With r2SCAN, we obtain for a vacancy of O next to a vacancy of O in rutile SnO2 (P42/mnm) (charge +2, atom: Sn with 4 O at 2.05 to 2.06 Å, 2.1 Å from the defect) (remark: the vacancy's electrons may be shared out unevenly) a Sn Bader charge q (ground state) of 1.91 e and a change in Sn Bader charge relative to the perfect crystal of -0.67 e.